rhombohedral Na$_2$Cu$_2$CaBi$_2$ [R$\bar{3}$m]
functional: PBEsol
density of states within about 0.2 eV of the Fermi level: 0.128 states/eV per atom
shear modulus (Hill average): 22.98 GPa
Young's modulus (Hill average): 56.75 GPa
elastic constant C11: 91.14 GPa
elastic constant C12: 33.49 GPa
elastic constant C13: 16.60 GPa